Computed values

Task: estimate the r2SCAN result for tetragonal LaScAu2 [P4/mmm].
Answer: ε_1 at 633 nm -2.3 and ε″(633 nm) 14

Task: estimate the r2SCAN result for monoclinic Ti2Ni2Cu3 [C2/m].
Answer: average Bader volume per Ti atom 9.6 Å^3, average Bader volume per Ni atom 13.9 Å^3 and average Bader volume per Cu atom 13.2 Å^3

Task: estimate the r²SCAN+rVV10 result for orthorhombic GaPSe2S2 [P222].
Answer: bulk modulus under hydrostatic loading 11.5 GPa

Task: estimate the r2SCAN result for orthorhombic ScVCo [Imma].
Answer: imaginary part of the dielectric constant due to interband transitions at 0.5 eV 55, imaginary part of the dielectric constant due to interband transitions at 0.75 eV 54, imaginary part of the dielectric constant due to interband transitions at 1 eV 43, imaginary part of the dielectric constant due to interband transitions at 1.25 eV 41, imaginary part of the dielectric constant due to interband transitions at 1.5 eV 37 and imaginary part of the dielectric constant due to interband transitions at 2 eV 27

Task: estimate the r2SCAN result for rhombohedral Sc4PtCu2Zn [R-3m].
Answer: theoretical energy gap including spin-orbit interaction 0.00 eV

Task: estimate the r2SCAN result for hexagonal Hf6CuAl2 [P-62m].
Answer: unscreened plasma frequency 3.99 eV, Fermi-surface rms average of v_F 4.11 ×10⁵ m/s, product of resistivity and mean free path 13.3 ×10⁻¹⁶ Ω m², lowest Drude plasma frequency 2.00 eV, maximum plasma energy ħω_p 6.30 eV and product of bulk resistivity and mean free path (ρ_0λ) along the optimal axis 5.54 ×10⁻¹⁶ Ω m²

Task: estimate the r2SCAN result for Pd9AlSn2 [P4/mmm].
Answer: CIE 1976 lightness 85, color coordinate a* -1, CIE b* 2 and CIELAB chroma 3

Q: What does r²SCAN+U give for monoclinic La2MgFeO6 [C2/m]?
A: The heat of formation is -2.99 eV atom⁻¹.

Q: What does r²SCAN+rVV10 shifted to the HSE06 gap give for tetragonal AgIn4AlTe8 [P-42m]?
A: The long-wavelength refractive index is 2.95, the clamped-ion dielectric permittivity ε(∞) is 8.71, the RI at 589 nm is 3.33, the Δn (long-wavelength limit) is 0.073, the Δn at 589 nm is 0.381 and the direct absorption edge (α = 1 μm⁻¹) is 1.29 eV.

Task: estimate the r²SCAN+U result for monoclinic Co8O2(AsO6)(AsO4)2 [C2/m].
Answer: theoretical smallest direct band-gap energy E_g,dir 0.06 eV

Q: What does r²SCAN+rVV10 give for Y3SbTe2 [P-3m1]?
A: The N(E_F) is 0.48 per eV per atom.

Q: What does r2SCAN give for Rb2PaTaO6 [P4mm]?
A: The non-SOC r2SCAN band gap is 3.38 eV.

Task: estimate the r2SCAN result for hexagonal BaPdPtAu3 [P-6m2].
Answer: ρλ along the worst axis 20.5 ×10⁻¹⁶ Ω m²

Q: What does r²SCAN+rVV10 give for rhombohedral Hf2Te3 [R-3]?
A: The elastic constant C11 is 103 GPa, the elastic constant C12 is 31.7 GPa, the elastic constant C13 is 45.9 GPa, the elastic constant C33 is 107 GPa, the elastic constant C44 is 56.2 GPa and the elastic constant C14 is 1.7 GPa.

Task: estimate the r2SCAN result for monoclinic Ba5Au3 [C2/m].
Answer: mean net atomic charge of Ba from Bader analysis 1.01 e and mean net atomic charge of Au from Bader analysis -1.69 e

Task: estimate the r2SCAN result for tetragonal BaTi2P2O [P4/mmm].
Answer: Ti–O nearest-neighbor distance 2.00 Å, Ti–P nearest-neighbor distance 2.61 Å and Ba–P nearest-neighbor distance 3.40 Å

Task: estimate the r2SCAN result for tetragonal Hf4CoNi [I422].
Answer: size of the spin moment per cobalt atom with spin-orbit interaction included 0.83 μB and total spin magnetic moment with spin-orbit coupling 1.08 μB per formula unit

Task: estimate the r²SCAN+rVV10 result for triclinic C12H11BrN2O [P-1].
Answer: per-atom electron population of the occupied N(2p) states 3.4, centre of gravity of the occupied N 2p states with respect to the top of the valence band -3.73 eV, per-atom electron population of the occupied Br(4p) states 5.0 and centre of gravity of the occupied Br 4p states with respect to the top of the valence band -2.87 eV

Task: estimate the r²SCAN+U result for monoclinic CuPtTeO6 [C2/c].
Answer: average volume per atom 11.3 Å3/atom

Q: What does r2SCAN give for orthorhombic Sc2Ir3Si5 [Ibam]?
A: The absorptive part ε_2 of the interband dielectric function averaged from 800 to 2500 nm is 29.

Q: What does r2SCAN give for monoclinic Ba3Ag3Sn [C2/m]?
A: The DOS at the Fermi level (SOC included) is 0.49 per eV per atom.

Q: What does r2SCAN give for rhombohedral Ba6NiPd2Au [R3]?
A: The Ba–Ni nearest-neighbor distance is 3.10 Å, the Ba–Pd nearest-neighbor distance is 3.19 Å and the Ba–Au nearest-neighbor distance is 3.29 Å.

Q: What does r²SCAN+U give for trigonal EuFeTeO6 [P-31c]?
A: The m_h (∥ ab) is 3.0 mₑ and the c-axis hole effective mass is 4.7 mₑ.

Task: estimate the r2SCAN result for LiBi2PdO6 [R3].
Answer: heat of formation -1.12 eV atom⁻¹